First-principles data

Crystal	Functional	Remark	Result
H diffusion along the Σ3 (112)[1-10] symmetric tilt grain boundary in fcc Ir	RPBE	the same calculation in r2SCAN missed its lab check	Arrhenius activation energy for diffusion along [1-10], including any point-defect formation term 0.10 eV; Arrhenius activation energy for diffusion along [11-1], including any point-defect formation term 0.73 eV; activation energy difference relative to bulk diffusion, along the easiest direction -0.21 eV; difference between grain-boundary and bulk activation energies plus segregation energy (lowest-barrier direction) -0.82 eV
Cl diffusion along the Σ5(310)[001] STGB in fcc Rh	r2SCAN	this method missed its lab check	Arrhenius activation energy for diffusion along [1-30], including any point-defect formation term 1.42 eV
silicon diffusion along the Σ11 (332)[1-10] symmetric tilt grain boundary in face-centered cubic aluminum	RPBE	the same calculation in r2SCAN missed its lab check	Arrhenius activation energy for diffusion along [1-10], including any point-defect formation term 0.54 eV; Arrhenius activation energy for diffusion along [11-3], including any point-defect formation term 1.05 eV; activation energy difference relative to bulk diffusion, along the easiest direction -0.57 eV; difference between grain-boundary and bulk activation energies plus segregation energy (lowest-barrier direction) -0.81 eV
Ti diffusion in bulk Ru	r2SCAN	this method missed its lab check	activation enthalpy of diffusion, including any defect formation enthalpy 5.06 eV
Mg diffusion in Mo (bulk)	RPBE	the same calculation in r2SCAN missed its lab check	activation enthalpy of diffusion, including any defect formation enthalpy 3.87 eV